We ran r2SCAN+SOC on the (100) facet of W₂Ti in I4/mmm (slab thickness = 11.0 Å) and found that its density of states within about 0.2 eV of the Fermi level is 0.950 states/eV per atom. We ran HISS on the (101̄0) facet of Al₇Zn₂ in P3̄1m (slab thickness = 16.9 Å) (remark: doubtful) and found that its density of states within about 0.2 eV of the Fermi level is 0.323 states/eV per atom.